| crystal | symmetry | system | method | remark | result |
|---|---|---|---|---|---|
| Al5PtCo2Ni2 | C2/m, No. 12 | same cell size and shape as Ir2Co2PtAl5 | r2SCAN | - | average DOS within approximately ±0.2 eV of the Fermi level 0.353 states/eV per atom; spin polarization near E_F -5.35 %; maximum atom-resolved spin moment 1.139 Bohr magnetons |
| VSi | P213 | - | MS2 | - | volume per atom 13.1 Å³/atom |
| Mn4Fe2PbGa | P-4m2 | - | SevenNet-l3i5 (machine-learned potential) | not the ground state; doubtful: it relaxed to a cell whose proportions differ from the given one's by over 8% | bulk modulus B 95 GPa |
| Sn3Hg3S2Te4 | Pm | - | PBEsol | - | volume per atom 27.2 Å³/atom |